Computed values

1. Co3NiLa4O12 [No. 2]: r²SCAN+U average vibrational frequency of the lanthanum atoms 129 cm-1, average vibrational frequency of the nickel atoms 250 cm-1, average vibrational frequency of the cobalt atoms 302 cm-1, average vibrational frequency of the oxygen atoms 389 cm-1
2. Ag2HgGeTeSe3 [Cm]: r²SCAN+rVV10 DOS-weighted average phonon frequency ωav 117 cm-1, Debye temperature from the mean phonon frequency 224 K, largest frequency gap in the phonon band structure 41 cm-1, vibrational energy at 0 K 21.7 meV atom⁻¹, cV(298 K) 0.225 J g⁻¹ K⁻¹
3. ordered Ba0.25Ca0.75Se [No. 123]: r²SCAN+rVV10 average vibrational frequency of the barium atoms 109 cm-1, average vibrational frequency of the calcium atoms 154 cm-1, average vibrational frequency of the selenium atoms 119 cm-1
4. PaLaN2Te [No. 107]: DFT-r2SCAN average vibrational frequency of the lanthanum atoms 141 cm-1, average vibrational frequency of the protactinium atoms 128 cm-1, average vibrational frequency of the nitrogen atoms 450 cm-1, average vibrational frequency of the tellurium atoms 84 cm-1